Calculated properties

crystal & symmetry & system & functional & result \\
\hline
Ce5C6Br3 & C2/m & (20-1) surface, ending in Br over Ce and, on the other side, ending in C over C & DFT-r2SCAN & average surface energy 0.66 J m⁻²; mean direction-averaged surface stress (tensile positive) -0.2 N/m \\
quartz-type BAsO4 & P3121 & (10-11) surface, ending in half a plane of B over BO & DFT-r2SCAN & average surface energy 0.93 J m⁻²; energy of occupied surface states above the valence band maximum 1.39 eV; bulk CBM minus lowest unoccupied surface-state energy 0.26 eV; mean direction-averaged surface stress (tensile positive) 0.1 N/m \\
TiTa5C3 & C2/m & (001) surface, ending in half a plane of C over Ta, Ta2C and Ta and, on the other side, ending in half a plane of C over Ti & DFT-r2SCAN & average surface energy 2.94 J m⁻²; mean direction-averaged surface stress (tensile positive) 1.8 N/m \\
La6 P3 S2 Se1 & C2/m, monoclinic & (100) facet, La2PS termination above La2PS and, on the other side, La2PSe termination above La2PS & r2SCAN+rVV10 & average surface energy 0.81 J m⁻²; mean direction-averaged surface stress (tensile positive) 1.1 N/m \\
Al2 Cu2 Se1 Te3 & C2, monoclinic & (001) facet, Te termination above Al and, on the other side, Cu termination above Te & r2SCAN+rVV10 & average surface energy 0.57 J m⁻²; mean direction-averaged surface stress (tensile positive) 0.3 N/m \\
Mn1 S14 Si2 Y6 & P3, trigonal & (10-10) facet, half a layer of Mn termination above S & DFT-r2SCAN & average surface energy 0.75 J m⁻²; mean direction-averaged surface stress (tensile positive) 0.2 N/m \\
Cd2 Ge1 P4 Si1 & I-4, tetragonal & (101) facet, half a layer of P termination above Cd & DFT-r2SCAN & average surface energy 0.89 J m⁻²; energy of occupied surface states above the valence band maximum 0.23 eV; bulk CBM minus lowest unoccupied surface-state energy 0.93 eV; mean direction-averaged surface stress (tensile positive) 1.5 N/m \\
Y3Pd3InAl2 & Amm2 & (011) surface, ending in YAl over Pd and, on the other side, ending in In over Pd & DFT-r2SCAN & average surface energy 1.33 J m⁻²; mean direction-averaged surface stress (tensile positive) 0.9 N/m \\
Be1 Cu2 Ge1 Te4 & I-4, tetragonal & (103) facet, Te termination above Cu, Te and Ge and, on the other side, Cu termination above Te & r2SCAN+rVV10 & average surface energy 0.72 J m⁻²; mean direction-averaged surface stress (tensile positive) 1.1 N/m \\
Ag2HgSiTe3Se & Cm & (110) surface, ending in half a plane of Te over Hg and, on the other side, ending in half a plane of Te over Ag and Se & r2SCAN+rVV10 & average surface energy 0.44 J m⁻²; mean direction-averaged surface stress (tensile positive) 0.4 N/m \\
half-Heusler YPdSb & F-43m, cubic & (100) facet, Pd termination above YSb and, on the other side, YSb termination above Pd & DFT-r2SCAN & average surface energy 1.15 J m⁻²; mean direction-averaged surface stress (tensile positive) 0.7 N/m \\
Zn5SeS4 & I-4m2 & (001) surface, ending in half a plane of Zn over S, Zn, S, Zn, S, Zn and Se and, on the other side, ending in half a plane of Zn over S, Zn and Se & DFT-r2SCAN & average surface energy 0.77 J m⁻²; mean direction-averaged surface stress (tensile positive) -0.4 N/m \\
A15 V3Au & - & (100) facet, V2Au termination above V and, on the other side, V termination above V2Au & DFT-r2SCAN & average surface energy 2.35 J m⁻²; mean direction-averaged surface stress (tensile positive) 1.0 N/m \\
Ag2B2SeS3 & C2 & (001) surface, ending in Ag over Se and, on the other side, ending in S over B & DFT-r2SCAN & average surface energy 0.30 J m⁻²; bulk CBM minus lowest unoccupied surface-state energy 0.58 eV; mean direction-averaged surface stress (tensile positive) 0.9 N/m \\
In3 N2 Y7 & Cmmm, orthorhombic & (110) facet, half a layer of In termination above Y and, on the other side, half a layer of In termination above Y and YN & DFT-r2SCAN & average surface energy 1.20 J m⁻²; mean direction-averaged surface stress (tensile positive) 1.5 N/m \\
Si11 Y8 & Imm2, orthorhombic & (013) facet, half a layer of Si termination above Y and, on the other side, half a layer of Si termination above Y and Si & DFT-r2SCAN & average surface energy 1.26 J m⁻²; mean direction-averaged surface stress (tensile positive) 0.9 N/m \\